Calculated properties

a Si dangling bond (backed by three Si) with added O near the interface of HfSiO4 on Si(001), 0.6 Å into the Si from interface 2, the lower (001) face of Si against HfSiO4 by HSE06 (remark: one site in one model; the site was built around H, so may be tight; a lower structure may be missing; the passivant also bonds to other atoms; includes a wider rearrangement of the stack; not checked against measurements) -> passivation energy E_pass vs. molecular O2 (EF = Ev + Eg/2 of Si, exothermic if negative) -2.76 eV, passivation reaction energy (negative if exothermic) from H2O, releasing H2, Fermi level at mid-gap of Si -0.15 eV